DFT results

m-HfO₂ (-111) slab in vacuum (P21/c, 5 cation layers), each surface carrying 3 added HCl per 44 Å² / one-shot HSE06 on r2SCAN+rVV10 orbitals and geometries (remark: this method missed its lab check; sensitive to the arrangement of H; the k-mesh can miss a band edge) / ionization energy from the bulk VBM averaged over both surfaces: 9.44 eV
a free-standing (101) film of 8 cation layers cut from tetragonal (P42/nmc) Hf0.5Zr0.5O2, indexed on a 3.6 × 3.6 × 5.2 Å cell, Hf and Zr in alternate planes, with 4 × (O replaced by 2 F) on each face per 45 Å² cell / r2SCAN+rVV10 (remark: not checked against measurements; the film left that phase as it relaxed, and what it became depends on the search; the k-mesh can miss a band edge) / E_vac − E_VBM at the surface with the higher E_vac: 8.65 eV / ionisation potential referenced to the lower of the two faces' vacuum levels: 8.30 eV / χ (face with higher E_vac): 4.79 eV / electron affinity χ at the face with the lower vacuum level: 4.44 eV / calculated E_g (counting any surface states): 3.85 eV
substrate-free ZrO₂ film 6 cation layers thick, cut parallel to the (001) plane of the tetragonal P42/nmc crystal, indexed using lattice constants 3.6 × 3.6 × 5.2 Å, double-sided O adsorption as peroxo species, +2 O per face per lateral cell of 26 Å² / r2SCAN+rVV10 (remark: not checked against measurements; the k-mesh can miss a band edge) / ionization energy averaged over both surfaces: 6.66 eV / electron affinity χ (two-surface average): 3.66 eV / calculated E_g (counting any surface states): 3.00 eV